Computed values

Task: estimate the CCSD(T)//ωB97X-D3(BJ) result for the gas-phase dissociation SiMe3(iBu) → SiMe2(iBu) + CH3 (remark: not checked against measurements).
Answer: dissociation energy at 0 K 3.90 eV

Q: What does B2GP-PLYP-D3(BJ)//ωB97X-D3(BJ) give for the gas-phase dissociation Y(vinyl)3 → Y(vinyl)2 + C2H3 (remark: not checked against measurements)?
A: The dissociation energy at 0 K is 3.51 eV.